First-principles data

With PBE, we obtain for MnCoSn<sub>2</sub>O<sub>6</sub> [No. 146] ((0001) biaxial strain, ε = -1.2%) a density of electronic states g(E) within roughly 0.2 eV on either side of the Fermi level of 0.612 states/eV per atom, a DOS spin polarization near E<sub>F</sub> of 97.08 % and a largest single-site spin moment (m<sub>max</sub>) of 4.239 μB.
Calculations on ε-dititanium nitride [No. 136] ((001) biaxial strain, ε = +1%) with LDA yield a density of electronic states g(E) within roughly 0.2 eV on either side of the Fermi level of 0.508 states/eV per atom.
With PBEsol, we obtain for MoAg [No. 187] (in the unit cell of CoAg) a density of electronic states g(E) within roughly 0.2 eV on either side of the Fermi level of 0.654 states/eV per atom and a mean carrier speed at the Fermi energy of 6.286 10⁵ m/s.
With r²SCAN, we obtain for a free-standing 2D crystal of niobium(IV) selenide (uniaxial strain of +1% parallel to the shortest primitive vector) a density of electronic states g(E) within roughly 0.2 eV on either side of the Fermi level of 0.671 states/eV per atom, an E<sub>strain</sub> of 0.612 meV per atom and a uniaxial stress (tension positive) of 0.734 N/m.